Simulation summary

Pca2_1 Hf$_{0.5}$Zr$_{0.5}$O$_{2}$ (100) slab in vacuum (6 cation layers), polar axis along c, alternating Hf and Zr planes, 1 NH$_{3}$ adsorbed per 26 Å² surface cell on each side; HSE06 on r2SCAN+rVV10 geometries (remark: this method missed its lab check; sensitive to the arrangement of H; the k-mesh can miss a band edge); ionisation energy (from the bulk band edge, polarization's positive face) 7.32 eV; ionisation energy (from the bulk band edge, polarization's negative face) 7.55 eV
vacuum-separated HfO$_{2}$ (201) slab containing 3 cation planes and constructed from the antipolar orthorhombic structure (space group Pbca), pristine surface, indexed using lattice parameters 10.0, 5.2 and 5.0 Å; one-shot HSE06 on r2SCAN+rVV10 orbitals and geometries (remark: not checked against measurements; the film left that phase as it relaxed, and what it became depends on the search; the k-mesh can miss a band edge); ionisation energy (mean of both faces) 7.66 eV; electron affinity (mean of both faces) 1.96 eV; computed band gap (counting any surface states) 5.70 eV